When an Au$_\text{C}$ center in 4H-SiC (P6$_{3}$mc) (2b site, CN = 4 (Si), d$_{avg}$ = 1.88 Å) is calculated with DD-RSH-CAM, the ZPL energy for hole capture by the +1 charge state is 1.75 eV, the lattice relaxation energy for hole capture by the +1 charge state is 0.26 eV, the avg. phonon energy (h⁺ capture at q = +1) is 78 meV, the lower limit of the Huang-Rhys parameter for hole capture at q = +1 is 3.3, the classical nonradiative hole-trapping barrier (defect charge +1 before capture) is 2.17 eV and the peak photon energy emitted if hole capture by the +1 charge state is radiative is 1.49 eV.
When the coordination change in water from six-coordinate octahedral [InCl$_{2}$(OH)(H$_{2}$O)$_{3}$] to five-coordinate trigonal bipyramidal [InCl$_{2}$(OH)(H$_{2}$O)$_{2}$] (both in the singlet state) (mass-balanced with liquid-phase water) is calculated with LC-ωPBE-D3(BJ)/SMD//B3LYP-D4 with no outer waters (remark: not checked against measurements), the change in standard Gibbs free energy at 25 °C is -6.1 kJ/mol.
We ran transition-state theory on r²SCAN+rVV10 on the reaction MoF5* + H2 → MoHF4* + HF on AlN(0001) with its topmost Al atoms 75% NH$_{2}$-capped and 25% NH$_{3}$-capped, following MoF$_{6}$ chemisorption via N-H* + MoF$_{6}$ → N-MoF$_{5}$* + HF (cell footprint 1.00 nm², gas pressure set to 10 Pa) (remark: not checked against measurements; a lower path may exist; the polar slab has an unscreened field; the precursor's own reaction is doubtful; the reference surface relaxed to a lower form) and found that its Arrhenius activation energy of the reaction from the adsorbed state at 250 °C is 1.22 eV, its log10 of the frequency factor for reaction of the adsorbed molecule in s⁻¹ at 250 °C is 9.6, its log10(k/s⁻¹) from the adsorbed state at 250 °C is -2.1 and its log10 of the reactive sticking probability at 250 °C is -15.2.
We ran LAK on r²SCAN geometries on an O atom (neighbours Ga at 1.87 Å (which has 4 O), Zn at 1.97 Å (4 O), Zn at 2.02 Å (4 O), Zn at 2.05 Å (4 O); 3.07 Å from the defect) at an O vacancy holding one H (charge +1; as H on metal; the missing O was bonded to 4 Zn; nearest metals Zn at 1.8 Å, Zn at 2.0 Å, Zn at 2.5 Å, Zn at 3.0 Å and Ga at 3.0 Å) in a-GaZnO (Ga:Zn = 1:2) (remark: such values missed their lab check; a learned potential made the glass) and found that its ¹⁷O quadrupolar coupling constant C_Q is 1.88 MHz and its quadrupolar asymmetry parameter η$_{Q}$ is 0.29.
When CNH$_{2}$ on Si-terminated HfSi(210) (b < c < a setting) is calculated with rev-vdW-DF2, the sum of net atomic Bader charges over the adsorbate is -1.40 e, the ΔΦ upon adsorption (1 adsorbate per 1.07 nm²) is -0.48 eV and the harmonic ν$_{max}$ of the adsorbate is 3420 cm^-1.
When a substitutional indium impurity on a host site 0.7 Å below the stepped (211) face of iridium (optimized geometry has In off its nominal site) is calculated with r²SCAN+rVV10 on rescaled rev-vdW-DF2 geometries (remark: the same calculation in rev-vdW-DF2 missed its lab check on pure metals), the E$_{subst}$ for In replacing Ir, with μ(In) = E(InH$_{3}$, gas) − (3/2)E(H$_{2}$, gas) and μ(Ir) = E(solid Ir) per atom is -3.64 eV and the energy change on moving the impurity to this site from an equivalent site 4.6 Å below the surface is -2.19 eV.
We ran RPBE//rev-vdW-DF2 on NH$_{3}$ adsorbed on Hf/N-terminated HfN(100) (in-plane cell area 1.03 nm²) (remark: not checked against measurements; the program warned about an electronic state) and found that its E$_{ads}$ per adsorbate at 1.0 nm⁻² (average, negative = bound) is -0.59 eV, its E$_{ads}$ per adsorbate at 1.9 nm⁻² (average, negative = bound) is -0.59 eV, its E$_{ads}$ per adsorbate at 2.9 nm⁻² (average, negative = bound) is -0.57 eV, its E$_{ads}$ per adsorbate at 3.9 nm⁻² (average, negative = bound) is -0.58 eV, its E$_{ads}$ per adsorbate at 4.9 nm⁻² (average, negative = bound) is -0.58 eV and its E$_{ads}$ per adsorbate at 5.8 nm⁻² (average, negative = bound) is -0.52 eV.
When Ga_Cu in Cu(100) (site depth 5.4 Å) is calculated with r²SCAN+rVV10 on rescaled rev-vdW-DF2 geometries (remark: the same calculation in rev-vdW-DF2 missed its lab check on pure metals), the E$_{subst}$ for Ga replacing Cu, with μ(Ga) = E(GaH$_{3}$, gas) − (3/2)E(H$_{2}$, gas) and μ(Cu) = E(solid Cu) per atom is -1.99 eV.
We ran HSE06 on r²SCAN geometries on an In atom (neighbours O at 2.08, 2.09, 2.16 and 2.22 Å; nearest metal Ga at 2.95 Å; 2.04 Å from the defect) with the most spin in its sphere at an O vacancy (charge +1; the missing O was bonded to 3 In; nearest metals In at 2.0 Å, In at 2.1 Å, In at 2.5 Å, Zn at 3.4 Å and Ga at 3.5 Å) in non-crystalline In–Ga–Zn oxide with [In]:[Ga]:[Zn] = 2:3:1 (remark: a learned potential made the glass; this form is never the stable one in HSE06) and found that its local s spin magnetization inside the PAW sphere is 0.095 electrons, its l = 1 projected spin population in the atom's PAW augmentation sphere is 0.056 electrons and its d spin density integrated over the atom's PAW sphere is 0.008 electrons.
When N-vacancy defect near the interface between SiO$_{2}$ and GaN(1-100) (GaN side of interface 2, d = 0.6 Å, NN = 3 Ga + 1 Si) is calculated with HSE06 hybrid DFT (remark: one site in one model; a metastable level; the defect moves or rebonds away from this site; this method missed its lab check), the +1/0 trap level above the GaN valence band edge is 3.18 eV, the conduction band minimum of GaN minus the (+1/0) charge transition level is 0.03 eV, the trap energy E$_{T}$ − E$_{V}$ for the +1/0 transition, with respect to the a-SiO$_{2}$ valence band is 4.46 eV, the trap depth below the conduction band of amorphous SiO$_{2}$, +1/0 transition is 3.02 eV, the 0/-1 trap level above the GaN valence band edge is 3.02 eV and the conduction band minimum of GaN minus the (0/-1) charge transition level is 0.19 eV.
When a vacancy of W beside a vacancy of Se in free-standing monolayer 2H-WSe2 is calculated with r²SCAN+rVV10 + spin-orbit coupling (remark: such values missed their lab check), the (1+/0) defect level above the top of the valence band is -0.32 eV, the (1+/0) defect level below the bottom of the conduction band is 1.73 eV, the Fermi-level position of the +1/0 charge-state transition, with the vacuum level as zero is -5.41 eV, the (0/1−) defect level above the top of the valence band is 0.68 eV, the (0/1−) defect level below the bottom of the conduction band is 0.73 eV and the Fermi-level position of the 0/-1 charge-state transition, with the vacuum level as zero is -4.41 eV.
When an O atom (bonded to 1 In and 3 Zn; 2.82 Å from the defect) at an O vacancy (charge 0; the missing O was bonded to 1 In and 3 Zn; nearest metals Zn at 1.7 Å, In at 1.9 Å, Zn at 1.9 Å, Zn at 2.2 Å and Zn at 3.0 Å) in a-InZnO (In:Zn = 1:3) is calculated with HSE06 on r²SCAN geometries (remark: such values missed their lab check; a learned potential made the glass; it may ionize in a larger cell), the ¹⁷O quadrupolar coupling constant C_Q is 3.19 MHz.
When the reaction H* + H* → H2(g) (recombinative desorption) at the two atoms of the upper terrace's last dimer (Si-H and Si-H) on otherwise clean Si(001)-2×1 with rebonded SB steps (4.73 nm² cell) is calculated with r²SCAN+rVV10 (remark: other bonds change too; the steps were kept buckled, though a level form with spins is lower in some methods), the ZPE contribution to the reaction energy, taken to the separated products is -0.16 eV.
When an O atom (bonded to 1 In, 1 Ga and 1 Zn; 2.96 Å from the defect) at an O vacancy holding two H (charge +2; as one H on metal and a hydroxyl; the missing O was bonded to 1 In, 1 Ga and 1 Zn; nearest metals In at 2.0 Å, Ga at 2.0 Å, Zn at 2.5 Å, Zn at 2.9 Å and Ga at 2.9 Å) in InGaZnO$_{4}$ quenched into the amorphous state at 3 K ps⁻¹ is calculated with HSE06 on r²SCAN geometries (remark: such values missed their lab check; a learned potential made the glass), the ¹⁷O quadrupolar coupling constant C_Q is 5.73 MHz.
We ran scalar-relativistic r²SCAN on an isolated system of one neutral scandium atom and one neutral selenium atom (lowest-lying state found, unrestricted orbitals) and found that its ⟨S²⟩(R = 1.2 Å) is 3.76, its ⟨S²⟩(R = 1.3 Å) is 3.76, its ⟨S²⟩(R = 1.4 Å) is 3.76, its ⟨S²⟩(R = 1.5 Å) is 0.76, its ⟨S²⟩(R = 1.6 Å) is 0.75 and its ⟨S²⟩(R = 1.8 Å) is 0.75.
When C on O's site in wurtzite ZnO (P63mc) (charge +1, spin 3/2, about C3v symmetry, nucleus: Zn with 4 O at 1.96 to 1.99 Å, 3.81 Å from the atom with the most spin, mean of 6 alike) is calculated with PBEsol on HSE06 geometries (remark: this charge is never the stable one; the isotropic part lacks core polarization), the a$_{iso}$(⁶⁷Zn) is -0.93 MHz and the ⁶⁷Zn dipolar hyperfine coupling T (A∥ = a$_{iso}$ + 2T) is 0.07 MHz.
When an O atom (bonded to 3 In and 1 Ga; to 2 In and 1 Ga without the defect; 2.98 Å from the defect) at an O vacancy holding two H (charge 0; as two H on metals; the missing O was bonded to 1 In and 2 Ga; nearest metals Ga at 1.9 Å, Ga at 2.0 Å, In at 2.2 Å, In at 3.2 Å and Ga at 3.2 Å) in amorphous In-Ga oxide (In:Ga = 1:1) is calculated with r2SCAN meta-GGA (remark: not checked against measurements; a learned potential made the glass; with the core hole its sign may differ), the O 1s binding energy shift in the initial-state approximation, relative to the O mean in the pristine film is 0.14 eV and the change in the atom's initial-state O 1s binding energy on introducing the defect is 0.25 eV.
When the (102) surface of RhSi (Pnma) (outer planes as cut: Rh/Rh/Si/Rh at depths of 0.0/0.5/1.1/1.4 Å, axes: 5.6 × 3.1 × 6.4 Å) is calculated with rev-vdW-DF2 (remark: not checked against measurements), the work function is 4.57 eV.
We ran harmonic transition-state theory on r²SCAN+rVV10//rev-vdW-DF2 on the elementary step P2* → 2 P* on RhAl(110) with mixed Al/Rh termination (remark: the same calculation in rev-vdW-DF2 missed its lab check on barriers; an adsorbate's atoms are at most weakly bonded to each other) and found that its lg(k$_{fwd}$/s⁻¹) at 200 °C is 4.2, its lg(k$_{fwd}$/s⁻¹) at 300 °C is 5.7 and its lg(k$_{fwd}$/s⁻¹) at 400 °C is 6.7.
We ran r²SCAN on HSE06 geometries on S on O's site in monoclinic HfO2 (P21/c) (charge +1, spin 1/2, on the O site with 3 Hf at a mean 2.08 Å, about C1 symmetry, nucleus: O with 3 Hf at 2.07 to 2.14 Å, 2.58 Å from the atom with the most spin) (remark: this charge is never the stable one) and found that its oxygen-17 quadrupole coupling constant (QCC) is -1.21 MHz and its ∫(ρ↑ − ρ↓) dV over the atom's Voronoi cell is 0.029 electrons.
We ran RPBE on 2 ML of pseudomorphic Ta on Mo(110) (remark: the added element's arrangement is assumed) and found that its work function is 4.84 eV.
We ran ωB97M-V//PBE0-D3(BJ) on the gas-phase reaction Si(vinyl)4 → Si(vinyl)3 + vinyl (remark: not checked against measurements) and found that its bond dissociation enthalpy at 298 K is 406.6 kJ/mol, its ΔG (298 K, 1 bar) is 353 kJ/mol, its ΔG (500 K, 1 bar) is 315 kJ/mol and its ΔG (700 K, 1 bar) is 277 kJ/mol.
When the reaction O-H* + MoCp2H2 → O-MoH2(C5H5)* + CpH (MoCp2H2 = bis(cyclopentadienyl)dihydridomolybdenum) on TiN(111) + 1 ML O (next-layer N sites) + 1/3 ML H (on O) (A = 0.93 nm² per cell) is calculated with rev-vdW-DF2//r²SCAN+rVV10 (remark: not checked against measurements), the overall reaction energy, separated reactants to separated products is 0.56 eV.
When V$_{2}$P (Pnma) is calculated with rev-vdW-DF2 (remark: not checked against measurements), the harmonic formation enthalpy at 298 K relative to solid V and black P is -0.798 eV atom⁻¹.
We ran ωB97M-V/C-PCM//B3LYP-D4 on the HF-promoted aqueous-phase hydrolysis of the Si-O linkage in the Si(OH)$_{3}$-OSi(OH)$_{3}$ cluster representing SiO$_{2}$ (associative attack at 1 molar etchant, with 3 more water molecules included explicitly) (remark: this method missed its lab check) and found that its Gibbs energy of activation at 25 °C taken as the largest increase from the reactants or any preceding minimum is 98.0 kJ/mol and its log10 of the Eyring rate constant per bond (s⁻¹) at 25 °C and 1 M etchant is -4.4.
We ran PW6B95-D3(BJ)//ωB97X-D3(BJ) on the gas-phase reaction H2O + SiH(OSiH3)3 → H2 + Si(OH)(OSiH3)3 (second reactant: a molecular model of a hydride; surface modeled: silica) (remark: not checked against measurements) and found that its activation enthalpy at 298 K relative to the separated reactants on the singlet surface is 134.4 kJ/mol.
We ran PBE0-D3(BJ) on the gas-phase reaction Te(NMe2)2 → TeH(NMe2) + MeN=CH2 and found that its magnitude of the imaginary vibrational frequency at the first-order saddle point is 646 cm^-1, its C···H separation in the TS structure for the bond undergoing scission is 1.354 Å, its Te···N separation in the TS structure for the bond undergoing scission is 2.629 Å and its interatomic distance between tellurium and hydrogen in the transition state, for the bond that forms is 1.936 Å.
We ran HSE06 hybrid DFT on an Au$_\text{Hf}$ center in ordered Hf$_{0.5}$Zr$_{0.5}$O$_{2}$ (Cmmm) (remark: spin-orbit coupling matters here, and is left out; less sure for a partly filled d or f shell; the host's gap may be too narrow) and found that its (1+/1−) defect level above the top of the valence band is 1.72 eV, its (1+/1−) defect level below the bottom of the conduction band is 3.60 eV, its (1−/2−) defect level above the top of the valence band is 2.77 eV, its (1−/2−) defect level below the bottom of the conduction band is 2.55 eV, its (2−/3−) defect level above the top of the valence band is 3.44 eV and its (2−/3−) defect level below the bottom of the conduction band is 1.88 eV.
When O trapped at a vacancy of Au in AuAl2 (Fm-3m) (O next to 3 Al) is calculated with RPBE on rescaled r²SCAN geometries (remark: not checked against measurements), the binding energy E$_{b}$ between the vacancy and the O interstitial (zero-point vibrations omitted, positive if binding is favourable) is 1.72 eV and the E$_{b}$(O–vacancy) for interstitial O (positive = bound, incl. r²SCAN ZPE) is 1.72 eV.
When interstitial H in amorphous In-Ga-Zn oxide (In:Ga:Zn = 1:1:4) (charge -1, with H bonded to Zn at 1.60 Å, Zn at 1.73 Å, and 2.62 Å from the nearest O) is calculated with r2SCAN meta-GGA (remark: a learned potential made the glass; this method's wavenumbers just missed their lab check), the maximum harmonic vibrational wavenumber of H is 1660 cm^-1 and the Bader net charge on hydrogen is -0.41 e.
When amorphous Cu65Al35 (melt-quenched) is calculated with r²SCAN on PBEsol geometries (remark: one sample is partly crystalline; a learned potential made the glass), the DOS at the Fermi level is 0.22 states/(eV atom).
When a single cobalt adatom on Co(0001) under a 1.5% biaxial compressive strain is calculated with RPBE (remark: not checked against measurements), the adatom migration barrier for hopping in the most favourable direction is 0.121 eV.